Computed values

Task: estimate the DFT-HSE06 result for Y on Al's site next to interstitial N in wurtzite AlN [P63mc] (in its lowest form at each charge) (remark: not checked against measurements).
Answer: lowest principal value of the elastic dipole (positive if it expands the crystal) (charge -1, Fermi level at the valence band top) 12.0 eV, middle principal value of the elastic dipole (positive if it expands the crystal) (charge -1, Fermi level at the valence band top) 39.4 eV and highest principal value of the elastic dipole (positive if it expands the crystal) (charge -1, Fermi level at the valence band top) 40.0 eV

Q: What does rev-vdW-DF2//r2SCAN+rVV10 give for the reaction PH3(g) + CH3* → PH2* + CH4(g) (exchange with a surface group; the molecule's H atom bonds to the surface group's C atom, and the rest of the molecule stays on the surface) at a surface Ga atom on otherwise clean GaSb(110) (a neighbouring Sb bears H, 1.58 nm² cell) (remark: not checked against measurements)?
A: The adsorption energy before reaction (negative if bound) is -0.68 eV, the reaction energy (from the separated reactants to the separated products) is -0.74 eV, the reaction energy (from the separated reactants to the adsorbed products, before desorption) is -0.90 eV and the desorption energy of the gaseous product is 0.16 eV.

Q: What does r2SCAN ΔSCF on HSE06 geometries give for an O atom (bonded to 1 H at 0.99 Å, 1 Zn at 1.98 Å and 1 In at 2.01 Å; bonded to the added H; 0.9 Å into the amorphous InGaZnO4 from the interface) at a Ga vacancy with added H (charge 0; 1.3 Å into the amorphous InGaZnO4 from the interface) in a stack of a-SiO2 on a-InGaZnO4 (model 2) (remark: atoms' shifts narrowly missed their lab check; one small model of the interface; includes a wider rearrangement of the stack; atoms move off their sites)?
A: The core-level O 1s binding-energy shift (relative to the same atom without the defect) is 0.62 eV.

Q: What does DFT-r2SCAN give for an O atom (bonded to 1 In, 1 Ga and 1 Zn; 2.78 Å from the defect) at an O vacancy (charge +2; the missing O was bonded to 2 Ga and 1 Zn; nearest metals Ga at 2.5 Å, Zn at 2.7 Å, Ga at 2.7 Å, Ga at 2.9 Å and Ga at 3.1 Å) in a-InGaZnO (In:Ga:Zn = 1:2:1) (remark: not checked against measurements; a learned potential made the glass; without the cell's charged background, about 0.2 eV higher per unit of positive charge; with the core hole its sign may differ)?
A: The initial-state O 1s binding-energy shift (relative to its element's mean in the defect-free film) is -0.16 eV and the initial-state O 1s binding-energy shift (relative to the same atom without the defect) is 0.18 eV.

Q: What does rev-vdW-DF2 give for the reaction Co(EtCp)2* → Co(EtCp)* + (EtCp)* on Si-terminated CoSi2(111) precovered with 8.1 H per nm² (in-plane cell area 1.49 nm²) (remark: the layer has a lower arrangement that the search missed; the saddle is mainly another motion than the bond's breaking)?
A: The Co-C distance in the transition state (breaking bond) is 2.06 Å, the magnitude of the transition state's imaginary frequency (rigid slab) is 58 cm-1, the net Bader charge on the adsorbate in the transition state is -0.41 e and the zero-point correction to the forward barrier is -0.12 eV.

Q: What does DFT (LDA) give for polar Pca2₁ Hf0.5Zr0.5O2 with cation-site fractions of 3.12% Zn and 3.12% W (σ = 0, Hf15Zr15ZnWO64 SQS (one configuration), monodomain, direction 1 = longest axis, direction 3 = +P defined from the fluorite structure) (remark: not checked against measurements)?
A: The piezoelectric constant e33 is -1.67 C/m², the piezoelectric constant e31 is -1.57 C/m², the piezoelectric constant e32 is -1.58 C/m², the piezoelectric constant e15 is -0.21 C/m² and the piezoelectric constant e24 is 0.69 C/m².

Q: What does PBEsol ΔSCF on r2SCAN+rVV10 geometries give for a Si atom (bonded to 3 H and Cl, and to O of the surface) of intact adsorbed SiH3Cl on OH-terminated amorphous HfO2 (6.7 OH nm⁻²) (adsorbed at a surface density of 0.84 × 10¹⁴ per cm²) (remark: its lab check passed, but had no case like this; one small patch, and a learned potential made the glass; at best metastable, as a reacted form is lower)?
A: The core-level Si 2p3/2 binding energy (from the vacuum level of the adsorbate-free surface, calibrated to one measured line) is 105.55 eV.

Q: What does transition-state theory on rev-vdW-DF2//r2SCAN+rVV10 give for the reaction GaCl3(g) → GaCl2* + Cl* (dissociative adsorption; GaCl2 goes to the As atom and Cl to the Al atom) at two bonded surface atoms (bare Al and bare As) on adsorbate-free AlAs(110) (in-plane supercell area of 1.36 nm²) (remark: r2SCAN+rVV10 missed its lab check on barriers; the saddle may be that of another motion)?
A: The log10 of the rate constant of crossing the barrier in s⁻¹ (from the adsorbed state, 400 °C) is 8.1, the log10 of the rate constant of crossing the barrier in s⁻¹ (from the adsorbed state, 550 °C) is 9.0 and the log10 of the rate constant of crossing the barrier in s⁻¹ (from the adsorbed state, 700 °C) is 9.6.